DFT results

Ag2NbSbO6 in Imma | r2SCAN | magnetic moment: 0.00 μB per atom
rhombohedral Mg₃Tc₂H₁₅ in #146 | r2SCAN | magnetic moment: 0.00 μB per atom
orthorhombic ScNb₄B₆ in #65 | r2SCAN | magnetic moment: 0.00 μB per atom
triclinic Sr₂Sc₂(B₂O₅)(BO₃)₂ in #2 | r2SCAN | magnetic moment: 0.00 μB per atom